HfZrMg4 in Immm by DFT (r2SCAN) → atomic volume 21.8 Å^3/atom
Hf3TaMn4 in P4/mmm by MACE-MPA-0 (machine-learned potential) → atomic volume 15.4 Å^3/atom
ZnY2GeN4 in I-42m by hybrid DFT (HSE06) → atomic volume 14.7 Å^3/atom
Y5SiS4 in I4/m by hybrid DFT (HSE06) → atomic volume 21.8 Å^3/atom